First-principles data

RPBE on rescaled rev-vdW-DF2 geometries run on Ge substituting for one Co atom at a depth of 0.9 Å in Co/Si-terminated CoSi(100), off-site relaxation of Ge (remark: the same calculation in rev-vdW-DF2 missed its lab check on pure metals; the clean slab may be magnetic) finished: E_sub (Ge from Ge(s), Co to FM Co(s)) = 0.72 eV
DFT-r2SCAN run on Sb substituting for Si at the coincidence interface of tetragonal MoSi2(110) with Si-terminated 3C-SiC(111), areal solute density 1/0.71 nm⁻², commensurate 4:9 surface cells, θ = 0.1°, ε(SiC) = -2%, -2.3% (remark: not checked against measurements; an idealized interface, with no sites tried inside the SiC) finished: E_seg,min (from a substitutional site in bulk MoSi2, negative if bound) = -1.11 eV
r2SCAN on HSE06 geometries run on β-gallium oxide (space group C2/m, No. 12), Ga-site Ni (Ni_Ga), charge -1, spin 1, on the Ga site with 6 O at a mean 2.00 Å, about Cs symmetry, nucleus: O with 2 Ga at 1.80 to 1.90 Å and 1 Ni at 2.03 Å, 2.03 Å from the atom with the most spin, mean of 2 alike finished: ¹⁷O NQCC = 4.54 MHz, ∫(ρ↑ − ρ↓) dV over the atom's Voronoi cell = 0.051 electrons
DFT-r2SCAN run on low quartz (silica), Li at an interstitial site complexed with Si-site Zr (Li_i–Zr_Si), net charge +1 e finished: mean QTAIM charge q(O) of 2 atoms 1.4 Å from the centre of the defect = -1.48 e, mean QTAIM charge q(Si) of 2 atoms 2.8 Å from the centre of the defect = 3.22 e, Bader effective charge of an individual O atom at a distance of 2.9 Å from the defect center = -1.43 e, Bader effective charge of an individual O atom at a distance of 3.0 Å from the defect center = -1.43 e, mean QTAIM charge q(O) of 2 atoms 3.2 Å from the centre of the defect = -1.63 e, mean QTAIM charge q(O) of 2 atoms 3.6 Å from the centre of the defect = -1.62 e
PW6B95-D3(BJ)//ωB97X-D3(BJ) run on gas-phase abstraction MoH2Cp2 + CH3 → MoHCp2 + CH4 (remark: the same calculation in ωB97M-V missed its lab check on transition metals' reaction enthalpies) finished: enthalpy of reaction at 298 K = -160.4 kJ/mol
ωB97M-V/C-PCM//B3LYP-D4 run on GeF3–SiH3 + H2O (aqueous Ge–Si cleavage, SiGe cluster model), associative reaction in pure water with 3 more waters included explicitly, alternative to the lowest route found (remark: this method missed its lab check; ωB97M-V's barriers for Ge and SiGe are far above those from measured etch rates) finished: Gibbs energy of activation at 25 °C taken as the largest increase from the reactants or any preceding minimum = 201.2 kJ/mol
r2SCAN+rVV10 run on polar o-Hf0.5Zr0.5O2 with 6.25% of the cations replaced by Zn and 3.12% of the O sites left vacant as compensation, zero external stress, random alloy modelled by one Hf15Zr15Zn2O62 SQS finished: crystallographic density = 8.014 g/cm³, effective polar phonon wavenumber = 298 cm-1
ωB97M-V/SMD//B3LYP-D4 with 12 explicit outer waters plus a DLPNO-CCSD(T) correction found without them run on complexation reaction [Ga(H2O)6]³⁺ + C4H5NO4²⁻ = [Ga(C4H5NO4)(H2O)3]⁺ + 3 H2O in water, ligand, in any protonation state: L-aspartate (remark: the same calculation in ωB97M-V/SMD missed its lab check; the method's mean absolute error on like measurements is 2.3 log units) finished: lg K for complex formation at 25 °C = 18.3
DFT-PBEsol run on clean Si(111)-2×2 with adatoms, band of the Si-H stretch of SiH bonded to four Si (one mode per cell) at the reacting site after the step PH3(g) → PH2* + H* (at an adatom and the nearest rest atom (bare Si and bare Si)), lateral cell size 1.5 nm² (remark: not checked against measurements; the product may have lower forms) finished: out-of-plane IR intensity per cell = 41 km/mol
transition-state theory on optB88-vdW//r2SCAN+rVV10 run on amorphous Al2O3 with no terminating surface groups, reaction aniline → NHPh* + H* (by N-H scission), supercell area 1.11 nm², p_gas = 10 Pa (remark: r2SCAN+rVV10 missed its lab check on sticking probabilities; one patch of a glass that a learned potential made; the product can fall back, so it assumes a further step that takes 1 s) finished: log10 of the site-normalised net rate (s⁻¹) at 150 °C, parallel reactions not considered = -0.2, log10 of the site-normalised net rate (s⁻¹) at 250 °C, parallel reactions not considered = -0.1, log10 of the site-normalised net rate (s⁻¹) at 350 °C, parallel reactions not considered = -0.3, log10 of the site-normalised net rate (s⁻¹) at 450 °C, parallel reactions not considered = -1.9
DFT-PBEsol run on Ti-site Al in the TiN(111)/o-phase Hf0.5Zr0.5O2/TiN(111) capacitor enriched in O by 5.6 atoms/nm², in the interfacial atomic layer of the electrode at interface 1, 3 N and 3 O nearest neighbours, areal density 6.3×10¹³ cm⁻² (remark: one site in one model) finished: charge state of the Al atom by Bader charge partitioning = 2.50 e
DFT-PBEsol run on ruthenium monosilicide (space group Pm-3m, No. 221), Ru-site Cu (Cu_Ru) (remark: not checked against measurements) finished: formation energy relative to the most stable Cu site in the extreme Ru-rich limit, where a native defect has zero formation energy = 1.89 eV, formation energy relative to the most stable Cu site in the extreme Si-rich limit, where a native defect has zero formation energy = 0.00 eV, ΔE_f relative to the most stable Cu site (midpoint chemical potentials) = 0.34 eV